Computed values

compound, system, theory, nearest Al neighbour distance from the Ag solute [Å], nearest Ir neighbour distance from the Ag solute [Å], Bader charge of the Ag solute [e], V_Voronoi of the Ag solute [Å³]
Ag_Ir at the Σ3 (111)[11̄0] STGB in CsCl-type IrAl, "most stable site, one solute atom per 0.62 nm²", r²SCAN, 2.53, 2.64, -1.04, 15.4